1. Y2AgSe (Cmcm): DFT (LDA) (remark: doubtful: it includes the strain energy of another functional's geometry) formation energy per atom -1.13 eV/atom